Simulation summary

With ωB97M-V//r2SCAN+rVV10, we obtain for AlCl3 on clean Cu2O(111) (not dissociated, surface concentration 0.81E14 cm-2) (remark: not checked against measurements; distant slab atoms move, so it may depend on the cell's size; the surface is metastable, as it has a lower form) an adsorption energy using one-half the total energy of free Al2Cl6 as the zero of -3.21 eV.
Calculations on the gas-phase reaction TiCl3(OMe) → TiHCl3 + HCHO with transition-state theory on r2SCAN-D4//PBE0-D3(BJ) (remark: not checked against measurements; the saddle lies below the separated products) yield a log10 k∞ (s⁻¹) at 200 °C of -16.7, a log10 k∞ (s⁻¹) at 300 °C of -11.4 and a log10 k∞ (s⁻¹) at 400 °C of -7.6.